PBEsol on r2SCAN geometries predicts that one impact of a neutral 25 eV Ar atom on Si(100)-(2×1) with Br-saturated dimers (1 Br on each dimer Si) (incident along the normal, aimed at a point 0.1 Å from the highest Si atom, on a line that passes 0.77 Å from Br 2.1 Å above the top and 0.10 Å from Si at the top, slab at 0 K) (remark: not checked against measurements; one trajectory, not a mean) has a total-energy difference, final state (relaxed slab, departed species at rest) minus initial state (undisturbed slab, free projectile) of 3.24 eV.
transition-state theory on RPBE//r2SCAN+rVV10 gives the etch step (*Ge)(*GeF)(*Si)SiF + HF(g) → (*Ge)(*Si)SiF2 + *GeHF (HF breaking the Si-Ge dimer bond) on Si0.5Ge0.5(100)-(2×1), with one F on each dimer atom (at a site where one Si atom starts bonded to F at 1.59, Si at 2.36, Ge at 2.39, Ge at 2.47 Å, 1.22 nm² cell) (remark: r2SCAN+rVV10 missed its lab check on barriers; one random arrangement of the alloy) a log10 of the reaction rate per free site (s⁻¹) from the gas at 1 Torr and 25 °C of -17.5, a log10 of the reaction rate per free site (s⁻¹) from the gas at 1 Torr and 250 °C of -8.7 and a log10 of the reaction rate per free site (s⁻¹) from the gas at 1 Torr and 600 °C of -3.9.
HSE06 (partly with r2SCAN force constants) + T-matrix and Boltzmann transport gives an interstitial copper atom (Cu$_\text{i}$) in diamond (C) (q = +1, defect density 1×10²⁰ cm⁻³, without phonon-carrier scattering) (remark: the same calculation in r2SCAN missed its lab check on dopants that give free carriers; may not be converged in the phonon mesh; from a small supercell, whose images affect the defect strongly) a κ$_{L}$ (300 K, boundary MFP 20 nm) of 56.0 W m⁻¹ K⁻¹, a κ$_{L}$ (300 K, boundary MFP 100 nm) of 129 W m⁻¹ K⁻¹ and a κ$_{L}$ (300 K, boundary MFP 1000 nm) of 217 W m⁻¹ K⁻¹.
r2SCAN-D4//ωB97X-D3(BJ) predicts that the gas-phase dissociative ionization e⁻ + BH2(NEtMe) → BH(NEtMe) + H⁺ + 2 e⁻ (remark: not checked against measurements) has a thermochemical threshold at 0 K of 17.90 eV.
G₀W₀@r2SCAN + r2SCAN+rVV10 relaxation energies gives an interstitial nickel atom (Ni$_\text{i}$) in zinc-blende InP (F-43m) (remark: a lower state may be missing; less sure for a partly filled d or f shell; not converged with the cell's size; not checked against measurements) a donor level (1+/0) above E$_{v}$ of 0.81 eV.
PBEsol on rescaled r2SCAN geometries gives a freestanding (111) thin film (t = 0.92 nm) of Co1 Si2 (Fm-3m) (9-atomic-layer slab, both surfaces Si-terminated, unrelaxed spacing of 0.77 Å to the subsurface Co layer, T = 300 K, transport along [10-1]) (remark: not checked against measurements) a ballistic Landauer conductance per unit width at μ − E$_{F}$ = -0.2 eV of 12.5 G₀/nm, a ballistic Landauer conductance per unit width at μ − E$_{F}$ = -0.1 eV of 12.5 G₀/nm, a ballistic Landauer conductance per unit width at μ − E$_{F}$ = +0.1 eV of 9.80 G₀/nm and a ballistic Landauer conductance per unit width at μ − E$_{F}$ = +0.2 eV of 7.65 G₀/nm.
RPBE//rev-vdW-DF2 predicts that the reaction Co(cyclo[CCHCHCHCH])(Cp)* → Co(Cp)* + cyclo[CCHCHCHCH]* on Co(0001) (remark: this method puts whole depositions too far uphill) has a ΔE$_{r}$ (each adsorbed species calculated separately) of 0.47 eV.
RPBE on r2SCAN geometries predicts that Ag-for-W substitution in amorphous W$_{36}$Si$_{14}$N$_{50}$ (site average) (remark: not checked against measurements; a learned potential made the glass; some hops end in hardly any well; some hops differ from the host atom's; only 1 site gave a value; sites were chosen for an easy hop of the host's atom) has an activation energy of the vacancy hop relative to that of W itself (difference in barriers minus vacancy binding) of -1.07 eV.